Crystal	Space group	System	Functional	Result
ruthenium monoaluminide	Pm-3m	step running parallel to [011] on Al-terminated (100) terraces, unreconstructed, one layer high, from the vicinal (2 -1 1) surface with terraces 4.2 Å wide, lowest-energy edge termination in PBEsol at midway chemical potentials, whose least coordinated atom is Al with 6 neighbours, stoichiometric, for the Ru atom with 10 neighbours within 3.09 Å	PBEsol	z − z_bulk (z along the outward normal of the vicinal surface) -0.03 Å; mean bond-length relaxation (d − d_bulk)/d_bulk -1.3 %; centre of gravity of the occupied d states referenced to the Fermi energy -2.05 eV
NiAl	Pm-3m	step along [011] on the Al-ended (100) surface, unreconstructed, one layer high, from the vicinal (3 -1 1) surface with terraces 6.1 Å wide, third lowest-energy edge termination in PBEsol at midway chemical potentials, whose least coordinated atom is Al with 4 neighbours, with 1 more Al atom per period than the crystal and its terraces would have, for the Al atom with 13 neighbours within 2.98 Å	PBEsol	z − z_bulk (z along the outward normal of the vicinal surface) 0.01 Å; mean bond-length relaxation (d − d_bulk)/d_bulk 0.0 %